compound & symmetry & system & functional & remark & result \\
\hline
Cs$_3$Rb$_3$Bi$_2$ (11$\bar{2}$0) & P3m1 & 12.9-Å-thick slab & HSE06 & - & conduction band minimum below the vacuum level 2.06 eV \\
Mg$_2$Ag$_3$In (11$\bar{2}$0) & P$\bar{3}$m1 & 7.0-Å-thick slab & HSE06 & doubtful & near-Fermi-level density of states (DOS, window half-width ≈ 0.2 eV) 0.382 states/eV per atom \\
Y$_2$Ir$_5$P$_2$ & P4/mmm & - & r2SCAN & - & a-axis length 4.089 Å; length of lattice vector c 8.701 Å \\
BaSr3S4 & P4/mmm & (110) surface, 15.2 Å film & HISS & - & conduction band minimum below the vacuum level 1.60 eV \\